Calculated properties

OH-terminated amorphous SiO₂ (4.1 OH/nm²), reaction O-H* + (O)2SiH(NMe2)* → (O)3SiH* + HNMe2 (later ligand exchange; following O-H* + SiH(NMe2)3 → O-SiH(NMe2)2* + HNMe2 and then O-H* + O-SiH(NMe2)2* → (O)2SiH(NMe2)* + HNMe2; the grafted Si is bonded to two O of the surface), surface supercell of 1.45 nm² | HSE06-D3(BJ)//r2SCAN+rVV10 (remark: r2SCAN+rVV10 missed its lab check on barriers; may be largely strain; one patch of a glass that a learned potential made; the path ends above the lowest product, and the step's own rise may be far lower) | overall activation energy, largest rise from any state to a later one, with desorption included 1.83 eV